With r²SCAN, we obtain for C on S's site next to C on S's site in 2H-WS2 [P63/mmc] (2H polytype, at the measured lattice, charge 0, D3h symmetry, local vibrational mode: the 2nd highest of 5, shared by the defect's C and C) a harmonic vibrational wavenumber of 697 1/cm and a harmonic frequency with both ¹²C atoms of the defect replaced by ¹³C of 671 1/cm.
With r²SCAN+rVV10 on rev-vdW-DF2 geometries, we obtain for an ordered monolayer of the phosphonic acid C12H24F3O3P (R-PO(OH)2 → RPO3H* + H*, R = 12,12,12-trifluorododecyl, H* on a surface anion) on uncovered (110) surface of TiO2 with the rutile structure (packing density 3.92 molecules/nm², 3 per supercell) (remark: this kind of calculation missed its lab check; sensitive to the slab's thickness; such changes were mostly too negative; not every molecule is bonded to the surface; protons moved, so the layer isn't quite the equation's product) a work function shift ΔΦ on coating (vacuum-level step, excluding band bending) of -0.23 eV.
Calculations on a C atom (in C2H5Zn; bonded to 2 H, C and Zn) of the adsorbed product of the step S-H* + ZnEt2 → S-ZnEt* + C2H6 on zb-ZnS(110) with one H2S per outermost Zn, 1/3 dissociated into SH + H (coverage = 0.82/nm2) with PBEsol ΔSCF on r²SCAN+rVV10 geometries (remark: not checked against measurements; the surface is metastable, as it has a lower form; the product may have lower forms) yield a ΔBE(C 1s) relative to C bonded to 2 H, C and Zn in gaseous ZnEt2 of -1.97 eV.
With HSE06, we obtain for interstitial Mn (Mn(i)) in germanium (Ge) (at the measured lattice, charge +2, spin 5/2, about Td symmetry, nucleus: Ge with 4 Ge at 2.45 to 2.52 Å and 1 Mn at 2.58 Å, 2.58 Å from the atom with the most spin, mean of 4 alike) (remark: the isotropic part lacks core polarization) a ⁷³Ge hyperfine principal value A1 (ordered by increasing magnitude) of 0.09 MHz, a germanium-73 hyperfine tensor eigenvalue with the middle absolute value of 0.09 MHz and a largest-magnitude principal value of the ⁷³Ge hyperfine tensor of 1.55 MHz.
With r²SCAN, we obtain for BAs (F-43m) with Ge on 6.25% of the B sites (2.3×10²¹ cm⁻³) (periodic array of neutral dopants, at the undoped r2SCAN lattice, no spin-orbit coupling) (remark: the same calculation in HSE06 missed its lab check) an electron Drude effective mass of 0.404 m0 and an ωp (unscreened) of 2.79 eV.
With r²SCAN+rVV10//rev-vdW-DF2, we obtain for the reaction Mo(NH3)(PF3)3* → Mo(NH3)(PF3)2* + PF3* on Mo/N-terminated β-Mo2N(001) (remark: the same calculation in rev-vdW-DF2 missed its lab check; a lower path, on which other bonds change too, may exist; only an estimate, as no saddle converged) a reaction barrier measured from the adsorbed reactant of 0.55 eV.
Calculations on interstitial H near the interface of SiO2 on relaxed Si0.25Ge0.75(001) (1.0 Å into the amorphous SiO2 from interface 2, bonded to 1 Ge + 1 Si at charge +1, bonded to 1 Si at charge -1) with TASK (remark: one site in one model; its depth differs with its charge; the same calculation in HSE06 missed its lab check) yield a thermodynamic charge transition level ε(+1/-1) referenced to the Si0.25Ge0.75 valence band maximum of 0.12 eV.
Calculations on the loss of one Cl atom from adsorbed MoO2Cl2 to the Mo(110) surface, leaving MoO2Cl* and Cl*, at a CH3 precoverage of 3.6 per nm² (supercell area of 1.12 nm²) with harmonic transition-state theory on optB88-vdW//rev-vdW-DF2 (remark: the same calculation in rev-vdW-DF2 missed its lab check on clean surfaces' barriers; may be too fast, as any rise to the separated fragments isn't counted) yield a log10 of the rate constant of the forward reaction in s⁻¹ at 200 °C of 7.5, a log10 of the rate constant of the forward reaction in s⁻¹ at 300 °C of 8.3 and a log10 of the rate constant of the forward reaction in s⁻¹ at 400 °C of 8.9.
Calculations on a Si dangling bond back-bonded to three O atoms near the SiO2/Si(001) interface (3.1 Å into the amorphous SiO2 from interface 1, total charge 0, reaction: Si• + NH3 → Si-NH2 + H) with r²SCAN+rVV10 (remark: one path at one site in one model; the bonds that change differ from those named; not checked against measurements) yield a ΔETS vs. DB⁰ + NH3(g) of -0.38 eV.
Calculations on Zn–O bond scission in Zn(OH)(H2O)2–OGa(OH)2(H2O) by the HF2⁻ ion in water (cluster model of In-, Ga-, Zn- or Sn-based oxides like IGZO or ITO) (3 additional explicit water molecules, 1 M etchant, pathway in which the metal first binds the incoming group) with ωB97M-V/SMD//B3LYP-D4 (remark: this method missed its lab check; another path, with a much lower barrier, may be taken instead; rough, as its top isn't a saddle; the metal has fewer neighbors than in many solids, so may react far more easily than its film; the metal may hold too few waters; ωB97M-V's barriers on metals are below measured ones; forms with a further bridge, which can be much lower, were left out) yield an effective activation Gibbs energy at 25 °C (maximum rise above the lowest preceding minimum, reactants included) of 24.4 kJ/mol and a log10(k_Eyring/s⁻¹) per bond at 25 °C with 1 mol/L etchant of 8.5.
Calculations on CCCHCC_ad on the CoAl(110) facet terminated by both Al and Co and already bearing O adatoms at an areal density of 4.4 nm⁻² (supercell area of 0.91 nm²) with rev-vdW-DF2 (remark: the layer rearranges into a lower form than its reference) yield a net atoms-in-molecules (AIM) charge of the adsorbate of -1.93 e, an adsorption-induced work function change of -0.24 eV and a highest-frequency harmonic mode of the adsorbate of 3043 1/cm.
Calculations on the gas-phase dissociative electron attachment e⁻ + AlMe2(NC4H8) → AlMe(NC4H8)⁻ + CH3 (ligand: pyrrolidino) with B2GP-PLYP-D3(BJ)//ωB97X-D3(BJ) (remark: not checked against measurements) yield a thermodynamic energy threshold E_thr at 0 K of 2.55 eV.